orthorhombic CsTiTaO5 (Pnma)
functional: HSE06 hybrid DFT
energy of formation: -2.91 eV per atom